{"formula": "CH3CHCH2/Ru(0001) adsorption system", "xc": "r2SCAN+rVV10//rev-vdW-DF2", "remark": "the same calculation in rev-vdW-DF2 missed its lab check", "binding energy to the surface (negative if bound) [eV]": -1.74, "formation energy w.r.t. CH4(g) + H2(g) [eV]": 1.43}
{"formula": "PH3 adsorbed on α-cristobalite SiO2(101) with 4.9 F per nm²", "case": "coverage 0.61 per nm², intact", "xc": "RPBE-D3//r2SCAN+rVV10", "remark": "not checked against measurements", "ΔE_ads (negative means binding) [eV]": -0.21}
{"formula": "atomic F adsorbed on amorphous InGaZnO4 with 6.9 OH per nm²", "case": "coverage 0.86 per nm²", "xc": "HSE06-D3//r2SCAN+rVV10", "remark": "not checked against measurements; one small patch, and a learned potential made the glass; the surface is metastable, as it has a lower form", "ΔE_ads (negative means binding) [eV]": -1.92, "adsorption energy per half F2 molecule consumed, free F2 as reference [eV]": -1.15}
{"formula": "HBr on the bare RuAl(110) surface", "case": "associative (non-dissociative) adsorption at 1.00 nm⁻²", "xc": "RPBE", "remark": "the same calculation in r2SCAN+rVV10 missed its lab check; at best metastable, as a reacted form is lower in r2SCAN+rVV10", "ΔE_ads (negative means binding) [eV]": -0.11}